Simulation summary

With PET-OMAD-S (machine-learned potential), we obtain for rhombohedral In₂Al₃AsSb₄ (R3m) a lowest Γ-point phonon frequency excluding acoustic modes (imaginary reported as negative) of 28.67 cm^-1.
With HISS+SOC, we obtain for VAgSi2 (P4/mmm) (remark: doubtful) a Fermi-surface average of vF of 3.864 10⁵ m/s.
Calculations on ZrRhAuZn (I-4m2) with MACE-MPA-0 (machine-learned potential) yield a heat of formation of -0.56 eV atom⁻¹.
With HSE06, we obtain for tetragonal MgCu₂GeSe₄ (I-42m) (uniaxial strain ε = +3% along [001]) a calculated electronic band gap of 1.24 eV.
Calculations on Na2ZrO3 (Cmmm) with PBEsol yield a CBM effective mass of 0.73 m₀.
With PBEsol+DMFT, we obtain for RhSbSe (P213) a largest local d moment surviving at long times in the paramagnet of 0.000 μ_B and an instantaneous d-shell moment (maximum over sites) of 1.159 μ_B.
Calculations on monoclinic Cu₂CdSiSe₃Te (Cm) with PBEsol yield a lowest Γ-point phonon frequency excluding acoustic modes (imaginary reported as negative) of 42.42 cm^-1.
With SevenNet-l3i5 (machine-learned potential), we obtain for orthorhombic IrNi₅ (Cmmm) (-0.75% equibiaxial strain in (010)) a lowest Γ-point phonon frequency excluding acoustic modes (imaginary reported as negative) of 131.4 cm^-1.
Calculations on tetragonal BaMgAg₂Si (I-4m2) with PBEsol yield a C33 of 70.16 GPa, a C44 of 25.76 GPa, an intraband plasma frequency ωp (isotropic average) of 3.534 eV, a basal-plane Drude plasma energy ħω_p of 3.694 eV, a ħω_p,c of 3.191 eV and an orientation-averaged ρλ product of 23.18 10⁻¹⁶ Ω m².
Calculations on orthorhombic Ca₂PdO₄ (Cmmm) with r2SCAN (remark: without LO-TO splitting) yield a highest Γ-point phonon frequency of 534 cm^-1.
With MS1, we obtain for orthorhombic Cs₂CdS₂ (Ibam) (+1.6% equibiaxial strain in (010)) a mean atomic volume of 36.9 Å^3/atom.
With r2SCAN, we obtain for trigonal LaY₂NO₂ (P-3m1) (at the lattice parameters of LaSc₂NO₂) (remark: doubtful: the average over energy may be far from the value at the Fermi level itself, and can even change the other way) a near-Fermi-level density of states (DOS, window half-width ≈ 0.2 eV) of 0.211 states/eV per atom.
With r²SCAN+D3(BJ), we obtain for tetragonal LuOI (P4/nmm) (at the lattice parameters of LaOI) an avg. NN distance rNN of 2.673 Å and a mean distance d_avg of the 4 nearest atoms from the Lu site of 2.268 Å.
With HSE06, we obtain for rhombohedral CaIn₂TiO₆ (R3) (at 6 GPa) a calculated electronic band gap of 4.53 eV.
Calculations on monoclinic Mg₂GaSi (C2) with LDA yield a mean atomic volume of 18.9 Å^3/atom.
With HISS, we obtain for cubic NbRuNiAl (F-43m) (remark: without LO-TO splitting) a highest Γ-point phonon frequency of 305 cm^-1.
With LDA, we obtain for half-Heusler NaMgP a mean atomic volume of 20.3 Å^3/atom.
With r2SCAN, we obtain for orthorhombic BaCaIrAgN (Imma) (+0.5% equibiaxial strain in (001)) a lattice parameter along the a axis of 7.573 Å, a unit cell dimension b of 7.655 Å, a unit cell dimension c of 7.767 Å, a volumetric mass density of 7.250 g/cm³, an avg. NN distance rNN of 2.515 Å and a minimum first-shell coordination distance d_min of Ag of 3.319 Å.
Calculations on monoclinic K₂HSI (P2₁/m) with PET-MAD-S 1.6 (machine-learned potential) yield a heat of formation of -1.28 eV atom⁻¹.
With HSE12s, we obtain for rhombohedral Nb₂Mo₃Al (R-3m) a near-Fermi-level density of states (DOS, window half-width ≈ 0.2 eV) of 0.349 states/eV per atom.
With r2SCAN, we obtain for hexagonal MnAu₅ (P-62m) (applied [0001]–[1-100] shear of +4.5%) a lowest Γ-point phonon frequency excluding acoustic modes (imaginary reported as negative) of 44.94 cm^-1.
With HSE06, we obtain for monoclinic Ca₂HfVSb₄ (P2/m) a calculated electronic band gap of 0.00 eV.
Calculations on tetragonal MgTaNi₂ (P4/mmm) with PBEsol yield a Debye temperature (elastic) of 329.1 K.
With r2SCAN, we obtain for tetragonal MnCo₂Pd (P4mm) (remark: doubtful: it relaxed to a cell whose proportions differ from the given one's by over 8%) a lowest Γ-point phonon frequency excluding acoustic modes (imaginary reported as negative) of 136.6 cm^-1.
With r2SCAN, we obtain for monoclinic Ca₂Au₃Ga (Cm) a near-Fermi-level density of states (DOS, window half-width ≈ 0.2 eV) of 0.516 states/eV per atom, an intraband plasma frequency ωp (isotropic average) of 4.244 eV and an orientation-averaged ρλ product of 16.28 10⁻¹⁶ Ω m².
Calculations on MgSnO3 (Cmcm) with r2SCAN yield a heat of formation of -2.16 eV atom⁻¹.
Calculations on tetragonal LaNiO₂ (P4/mmm) (-1% equibiaxial strain in (100)) with HSE06 (remark: doubtful) yield an E_strain of 2.480 meV per atom and an average in-plane normal stress (+ tensile, − compressive) of -3.076 GPa.
Calculations on cubic GeSi₂N₄ (Fd-3m) with r2SCAN yield a lowest Γ-point phonon frequency excluding acoustic modes (imaginary reported as negative) of 267.0 cm^-1, a Tr(κL)/3 at 300 K of 88.22 W m-1 K-1 and a Tr(κL)/3 at 300 K with zero isotopic mass variance of 97.41 W m-1 K-1.
Calculations on BaCu2Ga2 (I4/mmm) with SevenNet-0 (machine-learned potential) yield a mean atomic volume of 21.4 Å^3/atom.
Calculations on rhombohedral GeBi₂SeTe₃ (R3m) with GFN1-xTB (tight binding) (remark: without LO-TO splitting) yield a highest Γ-point phonon frequency of 229 cm^-1.
With LDA, we obtain for V2Cr3 (I4/mmm) (+1% biaxial strain in the (110) plane, other dimensions held) a near-Fermi-level density of states (DOS, window half-width ≈ 0.2 eV) of 0.633 states/eV per atom, an E_strain of 4.026 meV per atom and an average in-plane normal stress (+ tensile, − compressive) of 5.622 GPa.
Calculations on rhombohedral Ga₂Al₂P₃Sb (R3m) (applied [0001]–[1-100] shear of +2.25%) with evGW@r²SCAN yield a calculated electronic band gap of 1.29 eV.